First-principles data

## Pd6InSb [P-6m2, no. 187], substitutional Ga on the In site (Ga(In)), 1-in-6 replacement
PET-OMAD-S (machine-learned potential) results
substitutional energy: -0.05 eV

## ordered Hf0.4Zr0.6Se1.4Te0.6 [P1, no. 1], substitutional As on the Se site (As(Se)) (site 4 of 7), 1-in-14 replacement
rev-vdW-DF2 results
DOS near EF (about ±0.4 eV): 0.191 states/eV per atom

## Nb5Pd2 [I4/mmm, no. 139]
HSE06 results
DOS near EF (about ±0.2 eV): 0.703 states/eV per atom

## (100)-oriented FeCoPt surface [I4mm, no. 107], 5.3 Å slab
HSE12s results
computed band gap Eg: 0.00 eV

## ordered Cs1.5Rb0.5CuP [Pm, no. 6], neutral Rb vacancy defect (Vac(Rb)), supercell of 32 atoms
mBEEF results
remark: doubtful
M_tot per cell: 0.999 μB

## CoGa2 [P2_1/m, no. 11], substitutional Cd on the Ga site (Cd(Ga)) (11-fold site), 1-in-24 replacement
r²SCAN results
unit-cell edge length a: 3.705 Å
lattice constant b: 10.44 Å
cell length c: 6.599 Å
average nearest-neighbor distance at the 11-coordinate dopant site: 2.777 Å
change in cell volume per atom: 1.228 %

## Hf2NbAl [Cmcm, no. 63]
PBEsol results
DOS near EF (about ±0.4 eV): 0.933 states/eV per atom

## (010)-oriented BaSiTe3 surface [P-1, no. 2], 7.7 Å slab
LDA results
electron affinity χ: 4.04 eV